Simulation summary

indium gallium zinc oxide (InGaZnO$_{4}$) (space group #10), pair made of tin on the indium site and a zinc antisite on the gallium site, spin-1/2 center of net charge +1 and roughly Cs symmetry, at the In position an average of 2.19 Å from 6 O atoms, row-wise Ga/Zn order by r2SCAN on HSE06 geometries -> net spin on all the Ga atoms -0.01 electrons, net spin on all the In atoms 0.00 electrons, net spin on all the O atoms 0.95 electrons, net spin on all the Sn atoms 0.00 electrons, net spin on all the Zn atoms 0.06 electrons
wurtzite gallium mononitride (space group #186), pair made of a nitrogen self-interstitial and a nitrogen self-interstitial, defect charge +1, electron spin 1/2, point symmetry ~C1 by PBEsol on HSE06 geometries -> net spin on all the Ga atoms 0.10 electrons, net spin on all the N atoms 0.90 electrons
β-gallium sesquioxide, sodium on the gallium site, net charge -1, electron spin 1/2, host Ga site with 6 bonds to O averaging 2.00 Å, symmetry close to C1 by r2SCAN on HSE06 geometries -> net spin on all the Ga atoms -0.02 electrons, net spin on all the Na atoms 0.00 electrons, net spin on all the O atoms 1.02 electrons
α-quartz SiO2 (space group P3221), Ga on Si's site next to N on O's site, charge -1, spin 1/2, about C1 symmetry by DD-PBE0 on HSE06 geometries -> net spin on all the Ga atoms 0.00 electrons, net spin on all the N atoms 0.92 electrons, net spin on all the O atoms 0.06 electrons, net spin on all the Si atoms 0.02 electrons